Calculated properties

Crystal & Space group & Case & Functional & Remark & Fermi contact term for ⁶⁹Ga [MHz] & ⁶⁹Ga anisotropic hyperfine parameter b (A∥ = a + 2b) [MHz] \\
\hline
wurtzite GaN & P63mc & Cd on Ga's site next to Zn on Ga's site, charge -1, spin 1/2, about C1 symmetry, nucleus: Ga with 4 N at 1.92 to 1.95 Å, 3.54 Å from the atom with the most spin & r²SCAN on HSE06 geometries & the isotropic part lacks core polarization; in a test radical the isotropic part was over 25% off the all-electron value & -23.1 & 0.44 \\
β-gallium sesquioxide & - & gallium-site beryllium, charge 0, spin 1/2, on the Ga site with 4 O at a mean 1.84 Å, about Cs symmetry, nucleus: Ga with 4 O at 1.82 to 1.86 Å, 3.24 Å from the atom with the most spin & r²SCAN on HSE06 geometries & the isotropic part lacks core polarization; in a test radical the isotropic part was over 25% off the all-electron value & -2.32 & 0.48 \\